Simulation summary

At the GFN1-xTB (tight binding) level, In4AlN5 [Cm] shows a mean atomic volume of 16.2 Å^3/atom.

At the DFT-r2SCAN level, CoRh [Pnma, orthorhombic] (at the lattice parameters of CoNi) shows a calculated electronic band gap of 0.00 eV.

According to DFT-r2SCAN, CrPd₂Ag [P4/mmm, tetragonal] (pressurized to 16 GPa) has a net magnetization of 0.90 Bohr magnetons per atom.

According to r2SCAN+D3(BJ), C₄Br₄S₃ [P1̄, triclinic] (biaxially strained by +1.5% in the (010) plane) has a conduction-band effective mass of 1.59 m_e.